Simulation summary

SnZn₂Ti₅ (space group #139) / r2SCAN / DOS(EF): 0.64 per eV per atom
SnSr₂Ge₂ (space group #65) / r2SCAN / DOS(EF): 0.29 per eV per atom